Computed values

Calculations on L12 Al3Pu with TM yield a net spin moment of 0.00 μ_B/atom.